Crystal; System; Theory; Remark; Result
gas-phase reaction CoCp(CO)2 + Si(NH2)4 → Co(NHSi(NH2)3)(CO)2 + CpH; "second reactant: a molecular model of an amino group; surface modeled: silicon nitride"; PW6B95-D3(BJ)//ωB97X-D3(BJ); "not checked against measurements; the new group bends back onto the metal, which a surface may not allow; a ground state's spin is unsure"; ΔH_rxn at 298 K 110.3 kJ/mol
gas-phase reaction ReO3Me + HF → ReO3F + CH4; -; CCSD(T)//PBE0-D3(BJ); not checked against measurements; enthalpy of reaction at 298 K -54.4 kJ/mol
gas-phase reaction Si(CH3)3(OCH3) + SiH3NHSiH3 → Si(CH3)3(N(SiH3)2) + CH3OH; "second reactant: a molecular model of an imide bridge; surface modeled: silicon nitride"; CCSD(T)//ωB97X-D3(BJ); not checked against measurements; ΔH_rxn at 298 K 31.5 kJ/mol
gas-phase reaction Al(iPr-amd)I2 → AlI2 + iPr-amd; iPr-amd: N,N'-diisopropylacetamidinate; optB88-vdW//PBE0-D3(BJ); not checked against measurements; enthalpy of reaction at 298 K 472.2 kJ/mol
gas-phase reaction HN(CH3)2 + SiH(OSiH3)3 → H2 + Si(OSiH3)3(N(CH3)2); "second reactant: a molecular model of a hydride; surface modeled: silica"; r2SCAN-D4//ωB97X-D3(BJ); not checked against measurements; ΔH_rxn at 298 K -71.7 kJ/mol
the gas-phase reaction SiH3(nBu) → SiH4 + C4H8; C4H8: 1-butene; ωB97M-V//PBE0-D3(BJ); not checked against measurements; "enthalpy of reaction at 298 K 114.7 kJ/mol; ΔrG (298 K, 1 bar) 73 kJ/mol; ΔrG (500 K, 1 bar) 44 kJ/mol; ΔrG (700 K, 1 bar) 14 kJ/mol"
exchange reaction MoO2F2(g) + Zn(C2H5)2(g) → MoO2(C2H5)F(g) + Zn(C2H5)F(g); -; CCSD(T)//ωB97X-D3(BJ); not checked against measurements; ΔH_rxn at 298 K -0.7 kJ/mol
the gas-phase insertion ZnCl2 + SiH2 → Zn(SiH2Cl)Cl; -; PBE0-D3(BJ)//ωB97X-D3(BJ); -; ΔH_rxn at 298 K -242.6 kJ/mol
exchange reaction ZnCl2(g) + BH3(g) → ZnHCl(g) + BH2Cl(g); -; ωB97M-V//ωB97X-D3(BJ); not checked against measurements; "ΔH_rxn at 298 K 9.5 kJ/mol; Gibbs free energy change for the reaction at 100 °C and 1 bar 3.0 kJ/mol; Gibbs free energy change for the reaction at 200 °C and 1 bar 1.1 kJ/mol; Gibbs free energy change for the reaction at 300 °C and 1 bar -1.0 kJ/mol; Gibbs free energy change for the reaction at 400 °C and 1 bar -3.1 kJ/mol"
gas-phase reaction Al(CH3CH(CH3)O)(CH3)2 + cyclo[CH2SiH2CH2SiH2] → Al(CH2SiH2CH2SiH2OCH(CH3)2)(CH3)2; "second reactant: a molecular model of a carbosilane ring of two Si; surface modeled: a low-k organosilicate"; r2SCAN-D4//ωB97X-D3(BJ); "not checked against measurements; the new group bends back onto the metal, which a surface may not allow; the bond is only partly broken in the product"; ΔH_rxn at 298 K -124.2 kJ/mol
gas-phase reaction Al(CH3)ClF → AlCl + CH3F; -; PBE0-D3(BJ); not checked against measurements; "enthalpy of reaction at 298 K 336.5 kJ/mol; entropy change of the reaction at 298 K and 1 bar 119 J/(mol K)"
the gas-phase reaction SiF3(NiPr2) → SiHF3 + iPrN=CMe2; -; ωB97M-V//PBE0-D3(BJ); not checked against measurements; "enthalpy of reaction at 298 K 146.4 kJ/mol; ΔrG (298 K, 1 bar) 92 kJ/mol; ΔrG (500 K, 1 bar) 54 kJ/mol; ΔrG (700 K, 1 bar) 16 kJ/mol"
gas-phase reaction As(OtBu)3 → As(OH)(OtBu)2 + Me2C=CH2; -; ωB97M(2)//PBE0-D3(BJ); not checked against measurements; enthalpy of reaction at 298 K 60.0 kJ/mol
gas-phase reaction SiCl3(CH2CH2CH3) + Si(OCH3)(OSiH3)3 → Si(OSiH3)3(OSiCl2(CH2CH2CH3)) + CH3Cl; "second reactant: a molecular model of a methoxy group; surface modeled: silica"; PBE0-D3(BJ)//ωB97X-D3(BJ); not checked against measurements; ΔH_rxn at 298 K -63.8 kJ/mol
gas-phase reaction Zn(NEt2)2 + H2S → Zn(NEt2)(SH) + HNEt2; -; r2SCAN-D4//PBE0-D3(BJ); not checked against measurements; enthalpy of reaction at 298 K -71.4 kJ/mol
gas-phase reaction Rh(C2H4)2(acac) → Rh(C2H4)(acac) + C2H4; acac: acetylacetonate; r2SCAN+rVV10//PBE0-D3(BJ); not checked against measurements; enthalpy of reaction at 298 K 194.2 kJ/mol
gas-phase reaction SiH2(NEt2)2 + H2O → SiH2(NEt2)(OH) + HNEt2; -; ωB97M-V//PBE0-D3(BJ); not checked against measurements; "enthalpy of reaction at 298 K -39.8 kJ/mol; ΔrG (298 K, 1 bar) -50 kJ/mol; ΔrG (500 K, 1 bar) -59 kJ/mol; ΔrG (700 K, 1 bar) -68 kJ/mol"
homogeneous gas reaction VOCl3 + H → VOCl2 + HCl (abstraction by H); -; ωB97M-V//ωB97X-D3(BJ); this method missed its lab check on transition metals' reaction enthalpies; "ΔH_rxn at 298 K -143.2 kJ/mol; Gibbs free energy change for the reaction at 100 °C and 1 bar -164.3 kJ/mol; Gibbs free energy change for the reaction at 200 °C and 1 bar -169.3 kJ/mol; Gibbs free energy change for the reaction at 300 °C and 1 bar -173.9 kJ/mol; Gibbs free energy change for the reaction at 400 °C and 1 bar -178.3 kJ/mol"
the gas-phase oxidative addition IrCp + Si2H6 → Ir(SiH3)2Cp; -; PW6B95-D3(BJ)//ωB97X-D3(BJ); "the same calculation in ωB97M-V missed its lab check on transition metals' reaction enthalpies; strong spin-orbit coupling is left out"; ΔH_rxn at 298 K -344.7 kJ/mol
gas-phase reaction Ir(EtCp)(CO)2 → Ir(EtCp)(CO) + CO; -; rev-vdW-DF2//PBE0-D3(BJ); "not checked against measurements; a ground state's spin is unsure"; enthalpy of reaction at 298 K 299.0 kJ/mol
gas-phase oxidative addition of HI to Ir(acac) to give IrH(acac)I; acac: acetylacetonate; ωB97M-V//ωB97X-D3(BJ); this method missed its lab check on transition metals' reaction enthalpies; "ΔH_rxn at 298 K -280.5 kJ/mol; Gibbs free energy change for the reaction at 100 °C and 1 bar -229.7 kJ/mol; Gibbs free energy change for the reaction at 200 °C and 1 bar -215.5 kJ/mol; Gibbs free energy change for the reaction at 300 °C and 1 bar -201.2 kJ/mol; Gibbs free energy change for the reaction at 400 °C and 1 bar -186.9 kJ/mol"
the gas-phase reaction HCl + cyclo[NHSiH2NHSiH2] → NH2SiH2NHSiH2Cl; "second reactant: a molecular model of a silazane ring of two Si; surface modeled: silicon nitride"; PW6B95-D3(BJ)//ωB97X-D3(BJ); "not checked against measurements; a structure keeps a stray imaginary mode"; ΔH_rxn at 298 K -127.2 kJ/mol
the gas-phase reaction Ge(tBu)Cl3 → GeHCl3 + Me2C=CH2; -; PBE0-D3(BJ); not checked against measurements; "enthalpy of reaction at 298 K 138.2 kJ/mol; ΔrS(298 K, 1 bar) 180 J/(mol K)"
the gas-phase reaction GaI3 + H2S → GaI2(SH) + HI; -; CCSD(T)//PBE0-D3(BJ); not checked against measurements; enthalpy of reaction at 298 K 34.9 kJ/mol